r²SCAN+rVV10//rev-vdW-DF2 predicts that the reaction Ru(Me-amd)2(CO)2* → Ru(CH3NC(CH3)NCH2)(Me-amd)(CO)2* + H* on Al-terminated RuAl(100) precovered with 1.9 Me-amd per nm² (1.61 nm² cell, Me-amd: N,N'-dimethylacetamidinate) (remark: the same calculation in rev-vdW-DF2 missed its lab check on clean surfaces' barriers) has an activation energy from the adsorbed reactant of 1.38 eV.

ωB97M-V//ωB97X-D3(BJ) gives gaseous PtHMe(cod) (name: (1,5-cyclooctadiene)hydrido(methyl)platinum) (remark: the ion is at best metastable) a C 2p AO contribution to the excess-electron MO (optimized anion) of 59 %, a Pt 5d AO contribution to the excess-electron MO (optimized anion) of 15 %, a H 1s AO contribution to the excess-electron MO (optimized anion) of 9 %, a weight of the relaxed anion's excess-electron orbital outside the span of the occupied free-atom shells of 14 % and a root-mean-square (RMS) radius of the orbital occupied by the extra electron in the geometry-optimized anion of 2.4 Å.

r2SCAN predicts that Zn$_{2}$SnO$_{4}$ (P$_{4122}$) doped to 3.1×10²¹ cm⁻³ with Ce on the Zn sublattice (12.5% of sites) (dopants: neutral and periodic, site neighbors: 4 O, lattice: undoped r2SCAN, SOC: off) (remark: not checked against measurements; one dopant per cell can't show mixed charge states) has a n/N$_{D}$ of 1.

optB88-vdW//rev-vdW-DF2 predicts that the reaction Hf(CH3)Cp2* → HfCp2* + CH3* on Si-terminated HfSi(210) (axes b < c < a) (remark: this method puts whole depositions too far uphill) has a ΔE$_{rxn}$ (species adsorbed separately) of 0.81 eV.

rev-vdW-DF2 predicts that the reaction AlH(Cp)* → Al(Cp)* + H* on Al-terminated D023-ZrAl3(110) has a d(Al–H) at the transition state for the bond being cleaved of 2.50 Å, a ν‡ (magnitude of the imaginary frequency, fixed slab) of 108 cm^-1, a q$_{Bader}$(ads) at the TS of -0.67 e and a ΔZPE‡ (forward) of -0.02 eV.

PBEsol ΔSCF on r²SCAN+rVV10 geometries predicts that a surface Rh atom (bonded to 9 Rh, and to Cl of the adsorbate; level with the adsorbate-free surface's top heavy atom; one of 5 alike) beside the adsorbed product of the step MoOCl4 → MoOCl3* + Cl* on Rh(111) (clean surface) (at a coverage of 1.01/nm²) (remark: its lab check passed, but had no case like this; the product may have lower forms) has a Rh 3d5/2 core-level binding energy relative to E$_{F}$ (calibrated against one experimental peak) of 306.89 eV and a Rh 3d5/2 relative binding energy (substrate line set to zero) of -0.33 eV.

HISS predicts that interstitial H near the interface of Al2SiO5 on GaN(0001) (1.8 Å into the GaN from interface 1, the Ga face, (0001), of GaN against Al2SiO5, bonded to 1 N at charge +1, bonded to 1 Ga at charge -1) (remark: one site in one model; its depth differs with its charge; the same calculation in HSE06 missed its lab check) has a thermodynamic charge transition level ε(+1/-1) referenced to the GaN valence band maximum of 3.19 eV.

ωB97M-V//ωB97X-D3(BJ) gives the gas-phase oxidative addition Pt(acac)2 + CH4 → PtH(acac)2(CH3) (acac: acetylacetonate) an Eckart tunnelling factor κ at 100 °C for the highest TS of 1.4, an Eckart tunnelling factor κ at 200 °C for the highest TS of 1.2, an Eckart tunnelling factor κ at 300 °C for the highest TS of 1.2 and an Eckart tunnelling factor κ at 400 °C for the highest TS of 1.1.

rev-vdW-DF2 predicts that the step Si$_{3}$H$_{8}$* + Br* → SiH$_{3}$SiH$_{2}$SiH$_{2}$* + HBr* on Si-terminated NbSi$_{2}$(10-12) at a pre-existing Br coverage of 6.5 per nm² (slab cell with a surface area of 1.53 nm²) (remark: not checked against measurements; the surface itself rearranges; an adsorbed state may be short-lived) has a ΔE$_{rxn}$ (species adsorbed separately) of 0.44 eV.

PBEsol ΔSCF on r²SCAN+rVV10 geometries gives an Al atom (bonded to 3 N, and to O of the surface) of intact adsorbed Al(NMe2)3 on hydroxyl-terminated α-Al$_{2}$O$_{3}$(0001) at a bridging OH coverage of 15.3 nm⁻² (at a coverage of 0.73/nm²) (remark: its lab check passed, but had no case like this) an Al 2p3/2 relative binding energy (substrate line set to zero) of -0.02 eV.

ωB97M-V//r²SCAN+rVV10 predicts that the ligand transfer F* + CF3COOH → CF3COO* + HF, which hands CF3COO to a top Li atom (originally bonded to 5 F) on (100)-oriented LiF surface (1.18 nm² slab cell) (remark: r2SCAN+rVV10 missed its lab check on barriers; a lower path may exist; no saddle was found; the barrier may be largely the molecule's release from another site; the ligand ends on another atom) has an E$_{a}$ from the adsorbed state of 0.89 eV.

r²SCAN+rVV10 gives a ferroelectric o-phase (Pca21) HfO$_{2}$ (001) layer between two grounded Mo (110) contacts (8 cation planes thick, bcc Mo strained to fit the film, abrupt single-domain model, polarization counted from cubic fluorite, with 1/2 O added and 1/2 H added for each outermost cation at its top interface, polarized away from the top interface) (remark: not checked against measurements; includes any change in the interface's reconstruction) an interface hydroxylation energy per OH relative to the stoichiometric interface, from O$_{2}$ and H$_{2}$ at 0 K, uncorrected of -4.78 eV per OH added.

r²SCAN+rVV10 gives a surface Al atom (bonded to F and 3 N; 1.7 Å below the adsorbate-free surface's top heavy atom; one of 3 alike) beside intact adsorbed SiMe3(NMe2) on F/AlN(0001) at θ = 0.75 F per surface Al (at a coverage of 1.00/nm²) (remark: the slab has an unscreened polarization field; a bond of the surface opens) an interatomic distance between bonded Al and F atoms of 1.66 Å, a shortest Al–N bond length of 1.89 Å and a d$_{max}$(Al–N) of 1.93 Å.

HSE06 predicts that a nearest-neighbor C$_\text{O}$–Ga$_\text{Hf}$ pair in ordered Hf$_{0.5}$Zr$_{0.5}$O$_{2}$ (Pc, #7) (polar orthorhombic phase, Hf and Zr in alternate (001) planes, charge 0, spin 1/2, on the O site with 2 Hf and 1 Zr at a mean 2.11 Å, about C1 symmetry, nucleus: Zr with 7 O at 2.08 to 2.24 Å, 3.1 Å from the atom with the most spin) (remark: this charge is never the stable one; the isotropic part is numerically unsure by about 3 MHz; the isotropic part lacks core polarization) has a ⁹¹Zr isotropic hyperfine coupling constant of -15.1 MHz.

RPBE//rev-vdW-DF2 predicts that the reaction Pt(acac)2(g) + 23 H2O2(g) → Pt(s) + 10 CO2(g) + 30 H2O(g) (acac: acetylacetonate) (remark: this method missed its lab check, putting depositions too far uphill) has an electronic energy of reaction of -73.88 eV, a reaction free energy at 200 °C with each gas at 1 bar of -84.86 eV, a reaction free energy at 300 °C with each gas at 1 bar of -87.02 eV and a reaction free energy at 400 °C with each gas at 1 bar of -89.12 eV.

optB88-vdW//rev-vdW-DF2 predicts that the surface reaction SiHCl$_{3}$* → SiCl$_{3}$* + H* over MnP-structured RhSi(011), Si-terminated, axes b < a < c, with a preadsorbed F density of 10.1 per nm² (slab cell with a surface area of 1.58 nm²) (remark: the same calculation in rev-vdW-DF2 missed its lab check on clean surfaces' barriers; the surface itself rearranges; the layer rearranges into a lower form than its reference; the layer has a lower arrangement that the search missed; counts from the reactant's rearranged layer; the top may be too high, as its layer is in a higher form than the reactant's; may include a further rebuilding of the surface) has an activation energy from the adsorbed reactant of 0.81 eV.

RPBE on rescaled rev-vdW-DF2 geometries gives Ta in place of one Si atom 2.1 Å below the Sc-terminated ScSi(010) surface (axes c < a < b, Ta relaxes off the site) (remark: the same calculation in rev-vdW-DF2 missed its lab check on pure metals; a host atom moved far off its site) a formation energy of substitutional Ta on the Si site (referenced to the elemental solids) of 3.12 eV.

HSE06 gives a nearest-neighbor Hf$_\text{Zr}$–O$_\text{i}$ pair in monoclinic ZrO$_{2}$ (P2$_{1}$/c, #14) (charge -1, spin 1/2, about C1 symmetry, nucleus: Hf with 7 O at 2.05 to 2.26 Å, part of the defect, 3.23 Å from the atom with the most spin) (remark: this charge is never the stable one; the isotropic part lacks core polarization) a ¹⁷⁷Hf Fermi contact hyperfine interaction of -10.5 MHz and a dipolar ¹⁷⁷Hf hyperfine coupling constant T (A∥ = a$_{iso}$ + 2T) of -0.38 MHz.

PBEsol on rescaled r²SCAN geometries gives a free-standing 2.2 nm thick (110) film of Os$_{2}$Al$_{3}$ (I4/mmm, #139) (number of atomic layers N = 10) (remark: this method missed its lab check on elements' work functions) a Φ of 4.92 eV.

r²SCAN+rVV10 with HSE06 band edges gives Bi on Se's site in As2Se3 (C2/m) (on the 4i site with 3 As neighbours at a mean 2.58 Å, with the pure elements as reservoirs) (remark: not checked against measurements) a formation energy for E$_{F}$ in the middle of the band gap of 0.95 eV and a most stable charge state with the Fermi level at midgap of -1 e.

LAK on r²SCAN geometries predicts that an O atom (bonded to 1 In and 2 Ga at 1.85 to 2.23 Å) in amorphous ternary oxide containing indium and gallium in a mole ratio of 1 to 2 (non-defective cell, melt-quench realization 7) (remark: such values missed their lab check; a learned potential made the glass) has a ¹⁷O quadrupole coupling constant (C_Q) of -4.88 MHz.

r²SCAN molecular dynamics gives the recoil ejection of NH from the surface of initially bare β-Si3N4(10-10), then modified (added HF: 0.8 per nm²) (NH with 2 N-Si bonds to the surface given 9.198 eV of translational energy straight out along the normal, its N starting 2.06 Å under the highest atom, single run in a 1.32 nm² cell at 0 K) a change in potential energy ΔU at t = 91.62 fs of 7.26 eV.

HSE06 gives a nearest-neighbor Ti$_\text{Mg}$–V$_\text{O}$ pair in rock-salt MgO (charge -1, spin 3/2, about C4v symmetry, nucleus: Mg with 5 O at 2.12 to 2.13 Å, 3.92 Å from the atom with the most spin) (remark: the isotropic part lacks core polarization) a smallest-magnitude principal value of the ²⁵Mg hyperfine tensor of 5.17 MHz, a ²⁵Mg A-tensor eigenvalue ranked second by absolute value of 5.17 MHz and a largest-magnitude ²⁵Mg A-tensor eigenvalue of 5.70 MHz.

r²SCAN ΔSCF gives an In atom (with a share of the trapped electrons; neighbours O at 2.14, 2.15, 2.18, 2.24 and 2.39 Å; nearest metal In at 3.11 Å; 1.97 Å from the defect) at an O vacancy with one H 2.8 Å away (charge -1; as H on metal; the missing O was bonded to 4 In; the metals nearest to the vacant site are In at 1.7 Å, In at 2.0 Å, In at 2.2 Å, In at 2.4 Å and Ga at 3.4 Å) in amorphous mixed oxide of indium, gallium and zinc in the atomic proportions 3:2:1 (remark: not checked against measurements; a learned potential made the glass; it may ionize in a larger cell; metals trap two of the electrons, and in HSE06 such forms are almost never as stable as charge +1; without the cell's charged background, about 0.2 eV higher per unit of positive charge) an In 3d XPS binding energy shift vs. the mean over In atoms in the defect-free film of -0.32 eV.